Within PBEsol, KCO3 [R-3c] (remark: without LO-TO splitting) is found to have a highest phonon wavenumber at q = 0 (without LO–TO splitting) of 1441 cm^-1.